Computed values

## CsTlTiCl₅Br (space group Imm2, orthorhombic)
SevenNet-0 (machine-learned potential) results
volume: 32.6 Å³ per atom

## Hf₃ZrC₂N₂ (space group P4mm, tetragonal)
HSE12s results
density of states within about 0.2 eV of the Fermi level: 0.162 states/eV per atom

## Ti₄RhPd (space group P4/mmm, tetragonal)
MACE-MPA-0 (machine-learned potential) results
lowest optical phonon at the zone centre (negative if imaginary): 97.17 cm⁻¹

## Sc₂Se₃ (space group C2/c, monoclinic), same cell size and shape as Sc₂S₃
HSE06 results
computed smallest direct gap: 1.218 eV
experiment: unstrained Sc2Se3 (Fddd): band gap 2.13 eV

## NbTiSi (space group I4/mmm), on the lattice of HfTiSi
HSE06 results
density of states within about 0.2 eV of the Fermi level: 0.529 states/eV per atom

## Cd₄SSe₃ (space group Pmn2₁, orthorhombic)
PBEsol results
computed band gap: 0.66 eV

## Co₂CuAl₅ (space group Pm, monoclinic)
MACE-MPA-0 (machine-learned potential) results
bulk modulus: 135 GPa

## MnNbPt2 (space group P4/mmm)
MS-B86bl results
density of states within about 0.2 eV of the Fermi level: 0.283 states/eV per atom
mean Fermi velocity: 5.390 10⁵ m/s
spin polarisation near the Fermi level: -69.25 %
largest spin moment on one atom: 2.985 μB

## SiF₄ (space group I4̄3m, cubic)
PET-MAD-S 1.6+D3(BJ) (machine-learned potential) results
lowest optical phonon at the zone centre (negative if imaginary): 111.4 cm⁻¹

## Na₃As (space group P6₃/mmc, hexagonal)
PBEsol results
remark: without LO-TO splitting
highest zone-center phonon frequency: 216 cm⁻¹

## SnSi₇ (space group Amm2, orthorhombic), +2.25% axial strain in the [001] direction
r2SCAN results
energy relative to the unstrained cell: 4.057 meV/atom
uniaxial stress, positive in tension: 2.707 GPa

## Sr₃Ga₃Ge₂SbO₁₄ (space group P321, trigonal), +3% (0001) biaxial strain
PBEsol results
remark: without LO-TO splitting
highest zone-center phonon frequency: 782 cm⁻¹